- PdRhScMg, (110) thin film, roughly 11 angstroms thick: DFT-LDA calculated band gap 0.00 eV